| Formula | System | Functional | Remark | Integrated spin density summed over all C sites [electrons] | Integrated spin density summed over all Mn sites [electrons] | Integrated spin density summed over all Si sites [electrons] |
|---|---|---|---|---|---|---|
| zinc-blende silicon carbide | Mn at the Si position, 3C, Q = +1, S = 1, pseudo-Td symmetry | DD-PBE0 on HSE06 geometries | may be spin-contaminated | -0.57 | 2.44 | 0.13 |